We ran PBEsol on CsVCl6 (No. 216) and found that its bulk modulus K is 6 GPa.